With r2SCAN on r2SCAN+rVV10 geometries, we obtain for one NO molecule in organosilicate glass (SiCOH) with one methyl group to each Si (modelled as Si22C22O33H66) (at one cell's lowest site, centred 1.07 Å from the nearest atom of the undisturbed glass, closest contact O to H 2.72 Å) (remark: not checked against measurements; the glass is a bond-switching model; the search can miss sites where the gas takes an electron or reacts) an E_sol (vs. free gas, < 0 if bound) of -0.08 eV.